{"formula": "HfZr2S6", "sg": "P-3m1", "case": "(0001) surface, 8.7 Å film", "xc": "SCAN", "electron affinity [eV]": 4.7}
{"formula": "α-quartz SiO₂(0001) slab", "sg": "P3₂21", "case": "film thickness 12.7 Å", "xc": "r2SCAN", "electron affinity [eV]": 4.2, "experiment": "SiO2 (phase not stated): electron affinity 0.9 eV"}